| crystal | space group | case | functional | remark | result |
|---|---|---|---|---|---|
| Ce-doped tetragonal ZrO$_2$ (P42/nmc, 12.5% cation substitution) with dopants sequentially filling adjacent cation planes perpendicular to the a axis of the polar phase | - | no external stress, supercell composition Zr$_{28}$Ce$_4$O$_{64}$ | GGA-PBEsol | not checked against measurements | mean high-frequency relative permittivity 5.89 |
| Ge(100)-(2×1) with one OH and one H on each dimer (OH all on the same side of the row) and adsorbed H$_2$ | - | coverage 0.78 × 10¹⁴ cm⁻², molecular state | HSE06-D3//r2SCAN+rVV10 | not checked against measurements | adsorption energy, defined as E(adsorbate/surface) − E(surface) − E(free adsorbate) -0.11 eV |
| amorphous Ga-Zn oxide (Ga:Zn = 2:1) | - | O atom (bonded to 2 Ga and 1 Zn; 3.22 Å from the defect) at interstitial H (charge -1; as a hydroxyl; nearest metals Ga at 2.4 Å, Zn at 2.5 Å, Zn at 3.1 Å, Ga at 3.1 Å and Zn at 3.2 Å) | HSE06 on r2SCAN geometries | such values missed their lab check; a learned potential made the glass; it may ionize in a larger cell; metals trap two of the electrons | C_Q (e²qQ/h) of ¹⁷O 4.70 MHz |
| 2H-tungsten disulfide | P6$_3$/mmc | substitutional N impurity at the S site, net magnetization 1 μB (q = 0), 0 μB (q = -1) | HSE | such values missed their lab check | reorganization energy in charge state 0, from the optimized geometry of charge state -1 0.02 eV; Huang–Rhys factor for lattice relaxation after the charge-state change -1 → 0, evaluated in charge state 0 0.80; effective vibrational quantum ħΩ at charge 0 along the generalized coordinate Q between charge states 0 and -1 24 meV; reorganization energy in charge state -1, from the optimized geometry of charge state 0 0.02 eV; Huang–Rhys factor for lattice relaxation after the charge-state change 0 → -1, evaluated in charge state -1 0.84; effective vibrational quantum ħΩ at charge -1 along the generalized coordinate Q between charge states 0 and -1 25 meV |
| amorphous phase of In-Ga-Zn-O with 4:2:3 cation stoichiometry | - | O atom (bonded to 1 In and 2 Ga; 3.19 Å from the defect) at an O vacancy (charge 0; the missing O was bonded to 2 In and 1 Zn; nearest metals In at 1.8 Å, Zn at 2.0 Å, In at 2.1 Å, In at 3.5 Å and Ga at 3.5 Å) | HSE06 on r2SCAN geometries | such values missed their lab check; a learned potential made the glass | C_Q (e²qQ/h) of ¹⁷O 5.43 MHz |
| transition state of the gas-phase ligand exchange Rh(CH2CHCH2)3 + Al(N(CH3)2)3 → Rh(CH2CHCH2)2(N(CH3)2) + Al(CH2CHCH2)(N(CH3)2)2 | - | singlet pathway, elementary step 1 of 2 | ωB97X-D3(BJ) | - | distance between the Rh and C atoms whose bond is broken in the reaction 2.09 Å; Mayer bond order of the reaction's scissile Rh–C bond 0.95; distance between the Al and N atoms whose bond is broken in the reaction 1.79 Å; Mayer bond order of the reaction's scissile Al–N bond 1.07; r_Rh–N (bond formed during the reaction) 3.90 Å; Rh-N Mayer bond order (bond formed by the reaction) 0.00 |
| gaseous SiMe2(CF3) | - | name: dimethyl(trifluoromethyl)silicon | binary-encounter-Bethe (BEB) theory on G0W0 levels//ωB97X-D3(BJ) | not checked against measurements | incident electron energy at maximum ionization cross section 86 eV |
| polar orthorhombic (Pca21) HfO2 with Ca on 6.25% of the cation sites and compensating vacancies on 3.12% of the O sites | - | (111) film at 0% biaxial strain, one quasi-random Hf30Ca2O62 cell, uniform polarization reversal with the polar and spacer layers swapping roles | GGA-PBEsol | the same calculation in r2SCAN+rVV10 missed its lab check; real films switch at far lower fields | intrinsic E$_c$ from the steepest slope of the path (forward) 11.2 MV/cm; ideal coercive field from the steepest point of the switching energy profile, backward 5.0 MV/cm |
| reconstructed a-Al$_2$O$_3$ surface with OH, where Cl has displaced OH at 5.4 per square nanometre | - | recoil ejection of AlCl from the surface, kick along the outward normal to the group fragment of 1 Al and 1 Cl as a whole with ligands that it shared with its neighbours, which has 3 Al-O and 1 Cl-Al bonds to the surface and whose Al lies 3.80 Å below the highest atom, 1.11 nm² cell at 0 K, one trajectory after a recoil of 28.84 eV | r2SCAN molecular dynamics | a learned potential made the glass | magnetic moment within the fragment of 1 Al and 1 Cl's atomic spheres (at 5.74 fs) 0.00 μB; magnetic moment within the fragment of 1 Al and 1 Cl's atomic spheres (at 11.6 fs) 0.00 μB; magnetic moment within the fragment of 1 Al and 1 Cl's atomic spheres (at 17.66 fs) 0.00 μB; magnetic moment within the fragment of 1 Al and 1 Cl's atomic spheres (at 24 fs) 0.00 μB; magnetic moment within the fragment of 1 Al and 1 Cl's atomic spheres (at 30.71 fs) 0.00 μB; magnetic moment within the fragment of 1 Al and 1 Cl's atomic spheres (at 39.05 fs) 0.40 μB |
| ZrB$_2$ (zirconium diboride) | P6/mmm | vacancy-mediated vanadium diffusion, at a Zr lattice site with a paired Zr vacancy, rich limits bounded by the pure elements or by spontaneously forming vacancies, no competing compounds included | optB86b-vdW on r2SCAN geometries | the same calculation in r2SCAN missed its lab check; may not be converged with the cell's size; diffusion in real samples may be far faster | activation energy of diffusion with equilibrium vacancies, Zr-rich 10.59 eV; activation energy of diffusion with equilibrium vacancies, B-rich 7.43 eV |
| ordered Ga$_{0.75}$Al$_{0.25}$P | P$\bar{4}$3m | substitutional Zn impurity at the Ga site, chemically ordered alloy | r2SCAN with HSE06 band edges | this method missed its lab check | highest stable charge state 0.00 e; lowest stable charge state -1 e |
| gaseous Ir(EtCp)(C2H4) | - | name: (ethylcyclopentadienyl)(ethylene)iridium | binary-encounter-Bethe (BEB) theory on G0W0 levels//ωB97X-D3(BJ) | not checked against measurements | σ$_{ion}$ (total, electron impact, 8 eV) 0.336 Å²; σ$_{ion}$ (total, electron impact, 10 eV) 1.86 Å²; σ$_{ion}$ (total, electron impact, 12 eV) 3.87 Å²; σ$_{ion}$ (total, electron impact, 15 eV) 7.68 Å²; σ$_{ion}$ (total, electron impact, 20 eV) 14.7 Å²; σ$_{ion}$ (total, electron impact, 30 eV) 24.2 Å² |